Computed values

Crystal; Theory; Remark; Log10 of the desorption rate constant in s⁻¹ (200 °C); Log10 of the desorption rate constant in s⁻¹ (300 °C); Log10 of the desorption rate constant in s⁻¹ (400 °C)
Al(CH2CHCH2)(C2H5)2 adsorbed on the Al-terminated Ni2Al3(10-11) surface; detailed balance with unit sticking on RPBE//rev-vdW-DF2; the same calculation in rev-vdW-DF2 missed its lab check on binding energies; 8.6; 10.4; 11.7
AlClI2 adsorbed on Al/Cu-terminated η2-CuAl(001) (axes b < c < a); detailed balance with unit sticking on r2SCAN+rVV10//rev-vdW-DF2; the same calculation in rev-vdW-DF2 missed its lab check on binding energies; -8.9; -4.4; -1.3